DFT results

NaLiTa2S6 [R3]; MACE-MPA-0 (machine-learned potential) (remark: without LO-TO splitting); maximum zone-center phonon frequency (no LO-TO splitting): 456 1/cm